Compound & Space group & Method & Result \\
\hline
HgZnAs4 & F222 & HSE06 & calculated E_gap 0.27 eV \\
KB3N3F & P-6 & r²SCAN & E_f -1.70 eV/atom \\